Simulation summary

r²SCAN+rVV10 gives the (10-1) surface of C8H11NO7 (P-1) (ending in H2O over H2C2O) a surface energy σ of 0.1 J/m^2.
r2SCAN predicts that a (100)-oriented NbSiSb surface (P4/nmm, tetragonal) (top layer a half-occupied layer of NbSiSb, then NbSiSb) has a surface energy σ of 1.8 J/m^2.
r2SCAN predicts that a (100)-oriented Nb$_{2}$O$_{2}$F$_{3}$ surface (C2/c, monoclinic) (top layer a half-occupied layer of F, then F and Nb) has a surface energy σ of 0.7 J/m^2.
r2SCAN predicts that the (01-12) surface of BaCa6O(PO4)4 (R-3m) (ending in half a plane of BaO over 2 O) has a surface energy σ of 0.9 J/m^2.
r2SCAN gives the (10-11) surface plane of CaMg$_{2}$N$_{2}$ (calcium magnesium nitride) (P-3m1, trigonal) (top layer Mg, then N) a surface energy σ of 1.0 J/m^2.
r²SCAN+rVV10 predicts that a (110)-oriented InBa$_{3}$O surface (Pm-3m, cubic) (top layer a half-occupied layer of Ba, then BaInO) has a surface energy σ of 0.6 J/m^2.
r2SCAN gives the (010) surface plane of SrCrO$_{4}$ (strontium chromate) (P2$_{1}$/c, monoclinic) (top layer a half-occupied layer of O, then O, SrCrO, O, O, SrCrO, O, 2 O and O) a surface energy σ of 0.4 J/m^2.
r2SCAN predicts that a (001)-oriented Os$_{4}$NdB$_{4}$ surface (P4$_{2}$/n, tetragonal) (top layer Os$_{2}$B$_{2}$, then Nd) has a surface energy σ of 3.0 J/m^2.